First-principles data

1. Ba2Sb4SiS10 (#135): r²SCAN+rVV10 nearest neighbours (Si–S) 2.13 Å, nearest neighbours (Sb–S) 2.45 Å, nearest neighbours (Ba–S) 3.24 Å
2. Ba7In3N2 (#65): r²SCAN nearest neighbours (Ba–N) 2.48 Å, nearest neighbours (In–In) 3.37 Å, nearest neighbours (Ba–In) 3.72 Å